crystal	symmetry	system	method	average DOS within approximately ±0.2 eV of the Fermi level [states/eV per atom]
monoclinic Y₃Cu₄Zn₂	C2/m, no. 12	(010) surface, t_film = 6.4 Å	r2SCAN	0.625